First-principles data

dissociation of adsorbed CH3C(CH)C(CH2)CH3 into adsorbed CH3C(C)C(CH2)CH3 and H on Ru(10-15) by r²SCAN+rVV10//rev-vdW-DF2 (remark: not checked against measurements) → ΔrE for separately adsorbed species -0.87 eV
the reaction Co(CH3C(O)CHC(CH2)O)* → Co* + CH3C(O)CHC(CH2)O* on Co(0001) by r²SCAN+rVV10//rev-vdW-DF2 (remark: this method puts whole depositions too far uphill) → ΔrE for separately adsorbed species 0.38 eV
CH3C* + O* → CH2C* + OH* step on the (111) surface of Rh by optB88-vdW//rev-vdW-DF2 (remark: not checked against measurements) → ΔrE for separately adsorbed species 0.56 eV
surface reaction MoO((CH3)3CN)(ads) → MoO(ads) + (CH3)3CN(ads) on Mo(321) by rev-vdW-DF2 (remark: this method puts whole depositions too far uphill) → ΔrE for separately adsorbed species 0.03 eV
reaction Al(CH3CH(CH2)CH3)(iPr-amd)* → Al(iPr-amd)* + CH3CH(CH2)CH3* on Al/Ni-terminated NiAl(110), iPr-amd: N,N'-diisopropylacetamidinate by optB88-vdW//rev-vdW-DF2 (remark: this method puts whole depositions too far uphill) → ΔrE for separately adsorbed species 0.53 eV
bond scission in adsorbed SiH2F2 yielding SiH2F* + F* on the Si/Ti-terminated (131) plane of the C54 polymorph of TiSi2 (Miller indices for a < b < c) by rev-vdW-DF2 (remark: not checked against measurements) → ΔrE for separately adsorbed species -0.95 eV
amorphous TiO2 with 4.1 OH per nm², reaction HfCl4 → HfCl3* + Cl*, 1.46 nm² cell by rev-vdW-DF2//r²SCAN+rVV10 (remark: not checked against measurements; one patch of a glass that a learned potential made; other bonds change too) → energy change of reaction from isolated reactants to adsorbed products -1.35 eV
SiO2(101) surface (α-cristobalite) bearing 4.9 OH/nm² as single silanols, reaction O-Hf(NEtMe)3* + HCOOH → O-Hf(NEtMe)2(O2CH)* + HNEtMe (co-reactant's ligand exchange; following O-H* + Hf(NEtMe)4 → O-Hf(NEtMe)3* + HNEtMe; the grafted Hf is bonded to one O and one OH of the surface), surface supercell of 1.63 nm² by rev-vdW-DF2//r²SCAN+rVV10 (remark: not checked against measurements; other bonds change too) → reaction energy after desorption of the gaseous product, relative to the separated reactants -1.72 eV, pre-desorption reaction energy, from separated reactants to adsorbed products -1.58 eV